Task: estimate the HISS result for O vacancy with added N near the amorphous SiO₂/amorphous InGaZnO₄ interface (model 2) (1.3 angstroms inside the InGaZnO₄ (amorphous) from interface 2) (remark: one site in one model; the defect moves or rebonds away from this site; includes a wider rearrangement of the stack; an unsure charge correction; the same calculation in HSE06 missed its lab check).
Answer: transition level above valence band of amorphous InGaZnO4 (+5/+2) 2.23 eV